{"formula": "La2AsBr2", "sg": "P-3m1, no. 164", "xc": "optB88-vdW", "computed VBM–CBM gap [eV]": 0.0}
{"formula": "LaPd6Te2", "sg": "I4mm, no. 107", "case": "(100) surface, 8.2 Å film", "xc": "BEEF-vdW", "computed VBM–CBM gap [eV]": 0.0}
{"formula": "Mg3IrCu", "sg": "Cmcm", "case": "(100) surface, 8.9 Å film", "xc": "optB86b-vdW", "computed VBM–CBM gap [eV]": 0.0}
{"formula": "cubic LaAlO3", "sg": "Pm-3m", "xc": "DFT-LDA", "computed VBM–CBM gap [eV]": 3.4, "experiment": "LaAlO3 (perovskite): band gap = 5.6 eV (d-state bandgap)"}